First-principles data

- wurtzite zinc oxide, Mg-vacancy pair (Mg_Zn–Va_Zn), charge -1, spin 1/2, about Cs symmetry, nucleus: Zn with 4 O at 1.92 to 2.01 Å, 2.01 Å from the atom with the most spin: PBEsol on HSE06 geometries quadrupole coupling eQVzz/h of ⁶⁷Zn 8.55 MHz, net spin on the atom (in its Voronoi cell) 0.016 electrons